{"compound": "SrNp2N4", "space_group": "I41/amd", "method": "r²SCAN", "magnitude of the spin contribution to the neptunium magnetic moment in the presence of SOC [μ_B]": 1.67, "total m_s (with SOC) [μB per formula unit]": 3.85}
{"compound": "Sc4AuC2Bi", "space_group": "P-6m2", "method": "r²SCAN", "number of 3d electrons per scandium atom in filled states": 1.8, "number of 5d electrons per gold atom in filled states": 9.7, "occupied Au 5d band centre relative to E_F [eV]": -5.04, "number of 2p electrons per carbon atom in filled states": 3.5, "occupied C 2p band centre relative to E_F [eV]": -2.30, "number of 6s electrons per bismuth atom in filled states": 1.8}
{"compound": "Ca5Ag4Ga", "space_group": "P4/mmm", "method": "r²SCAN", "N_3d(E_F) of Ca in states/(eV·Ca atom)": 0.62, "N_4d(E_F) of Ag in states/(eV·Ag atom)": 0.027, "N_4s(E_F) of Ga in states/(eV·Ga atom)": 0.035, "N_4p(E_F) of Ga in states/(eV·Ga atom)": 0.59}
{"compound": "ErPtSn", "space_group": "P-62m", "method": "r²SCAN", "ε″ (interband, 0.5 eV)": 8.3, "ε″ (interband, 0.75 eV)": 6.7, "ε″ (interband, 1 eV)": 13, "ε″ (interband, 1.25 eV)": 22, "ε″ (interband, 1.5 eV)": 29, "ε″ (interband, 2 eV)": 22}
{"compound": "KNaTiF6", "space_group": "P312", "method": "r2SCAN shifted to the HSE06 gap", "refractive index extrapolated to infinite wavelength": 1.43, "electronic dielectric constant": 2.04, "n(589 nm)": 1.44, "long-wavelength birefringence": 0.009, "optical birefringence at 589 nm": 0.009, "reciprocal dispersive power": 54}
{"compound": "La12Sn5S28", "space_group": "P1", "method": "r2SCAN+rVV10", "electron effective mass m_e* at 19° from c [mₑ]": 5.8, "electron effective mass m* along a direction tilted 17° from the reciprocal axis a* [mₑ]": 8.4, "electron mass 21° off the [01−1] direction [mₑ]": 28}
{"compound": "PrRu2Ge2", "space_group": "I4/mmm", "method": "r²SCAN", "shortest Ru–Ge distance [Å]": 2.43, "shortest Pr–Ru distance [Å]": 3.30}
{"compound": "IrZnGe", "space_group": "P4/nmm", "method": "r²SCAN", "shortest Zn–Ge distance [Å]": 2.45, "shortest Ir–Ge distance [Å]": 2.55}
{"compound": "LiTl2NpSe4", "space_group": "P2/m", "method": "r2SCAN+rVV10", "ΔE to next VB (same spin) [eV]": 0.00}
{"compound": "Tl3SnBr6", "space_group": "R-3", "method": "r2SCAN+rVV10", "V_zz(Tl) [×10²¹ V/m²]": 10.8, "η of the EFG at Tl": 0.30}
{"compound": "Cs3CdBr5", "space_group": "I4/mcm", "method": "HSE", "computed band gap E_g [eV]": 4.35}
{"compound": "PdPtAl", "space_group": "P63/mmc", "method": "r²SCAN", "unscreened free-carrier plasma energy ħω_p [eV]": 5.51, "smallest principal Drude plasma energy ħω_p [eV]": 3.87, "energy of the lowest plasmon mode [eV]": 18.46, "localised surface plasmon Q factor (−ε_1/ε_2) for 633 nm light": 0.17, "total solar absorptance of an opaque surface [%]": 38, "visible transmittance T_vis at a film thickness of 10 nm [%]": 24}
{"compound": "BaBe8As6", "space_group": "R-3", "method": "r2SCAN + SOC", "VB spin splitting [meV]": 0.00, "valence-band spin-splitting coefficient α [eV Å]": 0.00, "CB spin splitting [meV]": 0.00, "SOC-induced spin-splitting parameter α (conduction band) [eV Å]": 0.00}
{"compound": "Y2TiPt4Si3", "space_group": "P-4m2", "method": "r²SCAN", "magnetization M [Bohr magnetons per atom]": 0.00}
{"compound": "SrNi6Zn6", "space_group": "Immm", "method": "r²SCAN", "volume per atom [A^3/atom]": 13.6}
{"compound": "Y8NTe3S3", "space_group": "R-3m", "method": "r2SCAN+rVV10", "real part of the dielectric function at 633 nm": 0.28, "imaginary part of the dielectric function at 633 nm": 10}
{"compound": "Zr5P2Se4", "space_group": "R-3m", "method": "r2SCAN+rVV10", "CIE L*": 77, "a*": -2, "CIELAB b* (+ yellow, − blue)": 13, "C*": 13}
{"compound": "Ba2Ag6Zn3", "space_group": "P-62m", "method": "r²SCAN", "number of 5p electrons per barium atom in filled states": 6.0, "occupied Ba 5p band centre relative to E_F [eV]": -13.88, "number of 4d electrons per silver atom in filled states": 9.9, "occupied Ag 4d band centre relative to E_F [eV]": -4.86, "number of 3d electrons per zinc atom in filled states": 10, "occupied Zn 3d band centre relative to E_F [eV]": -7.55}
{"compound": "SrCuF6", "space_group": "P-1", "method": "r²SCAN", "average volume of strontium atoms by Bader partitioning [Å3]": 16.1, "average volume of copper atoms by Bader partitioning [Å3]": 6.3, "average volume of fluorine atoms by Bader partitioning [Å3]": 12.4}
{"compound": "K2TeSe2", "space_group": "Cmc21", "method": "r2SCAN+rVV10", "shortest Te–Se distance [Å]": 2.60, "shortest K–Se distance [Å]": 3.36}
{"compound": "TiPdCd", "space_group": "P4/nmm", "method": "r²SCAN", "bulk resistivity times mean free path along the axis where the product is largest [×10⁻¹⁶ Ω m²]": 32.8}
{"compound": "MnIrZn2", "space_group": "Fm-3m", "method": "r²SCAN", "CIE L*": 79, "a*": 1, "CIELAB b* (+ yellow, − blue)": -5, "C*": 5}
{"compound": "Sr2NiRhO6", "space_group": "P21/c", "method": "r2SCAN+U", "density of states effective mass for electrons [mₑ]": 8.3, "effective conduction band density of states (300 K) [per cm³]": 6e+20, "separation between the lowest conduction band and the next one of the same spin [eV]": 0.00, "hole effective mass [mₑ]": 3.9, "hole density-of-states effective mass [mₑ]": 7.9, "N_V (300 K) [per cm³]": 5.6e+20}
{"compound": "Cs2PbYbCl6", "space_group": "Fm-3m", "method": "r2SCAN+rVV10", "volume per atom [A^3/atom]": 33.3}